Crystal; Space group; Theory; Sn 5s orbital occupancy per atom; Sn 5s-band center vs. VBM (occupied states) [eV]; Sn 5p orbital occupancy per atom; Po 6p orbital occupancy per atom; Po 6p-band center vs. VBM (occupied states) [eV]; S 3p orbital occupancy per atom
Fr2SnPoS2; C2/m; r2SCAN+rVV10; 1.3; -7.96; 2.1; 4.7; -0.99; 4.9